Within r2SCAN meta-GGA, CuPt-ordered InGaP2 is found to have a shear modulus of 43 GPa and a Young's modulus of 108 GPa.
Within r2SCAN meta-GGA, orthorhombic Ca2GaAlO5 in Ima2 is found to have a volume of 11.8 Å³/atom.